Simulation summary

Task: estimate the DFT-PBEsol result for AuAg5 in Pmmm, #47.
Answer: lowest optical phonon at the zone centre (negative if imaginary) 47.20 cm⁻¹

Task: estimate the DFT-PBEsol result for AlGaIn2Se4 in C2, #5 ((001) in-plane biaxial strain of +4.5%).
Answer: lowest optical phonon at the zone centre (negative if imaginary) 25.86 cm⁻¹, mean electronic relative permittivity 9.800 and long-wavelength refractive index (mean over directions) 3.131